{"formula": "rhombohedral SrSn4Se8", "sg": "R-3m", "xc": "r²SCAN+rVV10", "average net Bader charge per Sr atom [e]": 1.53, "average net Bader charge per Sn atom [e]": 1.27, "average net Bader charge per Se atom [e]": -0.82}